First-principles data

Within r2SCAN, MnFeSb [F-43m] is found to have an unscreened Drude plasma energy of 4.09 eV, a lowest plasmon energy of 15.59 eV, an absorptance averaged over the solar spectrum in the opaque limit of 54 %, a VLT (10 nm film) of 34 % and an interband ε2 averaged over 800–2500 nm of 13.
Within r2SCAN, Mn6NbHf5 [Immm, No. 71] is found to have a mean atomic volume of 18 Å^3/atom.